DFT results

## RuF4 adsorbed on Ru/Si-terminated CsCl-type RuSi(110)
detailed balance with unit sticking on optB88-vdW//rev-vdW-DF2 results
remark: the same calculation in rev-vdW-DF2 missed its lab check on binding energies
log10(k_d/s⁻¹) for desorption at 200 °C: -24.4
log10(k_d/s⁻¹) for desorption at 300 °C: -16.9
log10(k_d/s⁻¹) for desorption at 400 °C: -11.6

## TiAl (P4/mmm), diffusion of interstitial nitrogen
r²SCAN results
remark: not checked against measurements; run without spin, though r2SCAN would give the crystal moments; reaching this path from the most stable site may cost more
diffusion barrier in the (001) plane without zero-point correction: 2.16 eV
(001) in-plane migration barrier with zero-point correction: 2.13 eV